Simulation summary

Calculations on the outward N diffusion step at the RuAl(110) surface terminated by Al and Ru (nitrogen at 1.3 atoms/nm², resurfacing from the most favorable site at most 2.15 Å deep to the most favorable surface site) with rev-vdW-DF2 + harmonic transition-state theory (remark: not checked against measurements) yield a common logarithm of the first-order rate constant (s⁻¹) at 200 °C of 10.1, a common logarithm of the first-order rate constant (s⁻¹) at 300 °C of 10.6 and a common logarithm of the first-order rate constant (s⁻¹) at 400 °C of 11.0. With BEEF-vdW + harmonic transition-state theory on rescaled rev-vdW-DF2 geometries and vibrations, we obtain for the outward N diffusion step at the IrAl(110) surface terminated by Al and Ir (subsurface (up to 2.15 Å deep) → surface, most stable site of each, for the weakest-bound N at 5.9 atoms/nm² (3/cell), others still adsorbed) (remark: not checked against measurements; the layer reconstructs the surface, and other reconstructions may be lower; a lower route may have been missed; the saddle leads to a state with another adatom moved) a common logarithm of the first-order rate constant (s⁻¹) at 200 °C of 5.9, a common logarithm of the first-order rate constant (s⁻¹) at 300 °C of 7.1 and a common logarithm of the first-order rate constant (s⁻¹) at 400 °C of 8.0. With rev-vdW-DF2 + harmonic transition-state theory, we obtain for outward diffusion of C at the Mo(111) surface (1.9 C atoms/nm², from its most stable site 2.15 to 4.3 Å deep to that up to 2.15 Å deep) (remark: this method missed its lab check) a common logarithm of the first-order rate constant (s⁻¹) at 200 °C of -4.1, a common logarithm of the first-order rate constant (s⁻¹) at 300 °C of -1.1 and a common logarithm of the first-order rate constant (s⁻¹) at 400 °C of 1.0.